Computed values

crystal; space group; case; theory; electronic DOS in a window of about ±0.2 eV centered on the Fermi energy [states/eV per atom]
Sr2TiIrS6; #87; at 6 GPa; PBE; 0.399